DFT results

Within r2SCAN+D3(BJ), HfZrTa₂Te₈ (P2/m, No. 10) is found to have an E_f of -0.68 eV atom⁻¹.

Within PBE, SnO2 (P3121) is found to have an E_f of -1.31 eV atom⁻¹. Experiment gives SnO2 (tetragonal, P42/mnm) a formation enthalpy of -2.006 eV/atom (298 K).

Within r2SCAN, Pb₂BiNbO₆ (P4/mmm, No. 123) (remark: doubtful: it includes the strain energy of another functional's geometry) is found to have an E_f of -1.57 eV atom⁻¹.

Within SevenNet-l3i5 (machine-learned potential), PrFe₂GaPb (I4mm, No. 107) (remark: not the ground state) is found to have an E_f of -0.03 eV atom⁻¹.

Within r2SCAN, beta-cristobalite SiO₂ (I4̄2d, No. 122) is found to have an E_f of -3.02 eV atom⁻¹. Experiment gives SiO2 (quartz α) a formation enthalpy of -910.9 kJ/mol.

Ru₂Co₄InAl (R3̄m, No. 166) was studied in MACE-MPA-0 (machine-learned potential), where its E_f equals 0.06 eV atom⁻¹.

Within RPBE, LaYO₃ (P2₁/m, No. 11) (remark: doubtful: it includes the strain energy of another functional's geometry) is found to have an E_f of -3.46 eV atom⁻¹.

Within r2SCAN, InSnTe₂ (P4/mmm, No. 123) is found to have an E_f of -0.31 eV atom⁻¹.